DFT results

DFT-PBEsol run on tetragonal Zr2CoIn8 in P4/mmm finished: calculated band-gap energy = 0.00 eV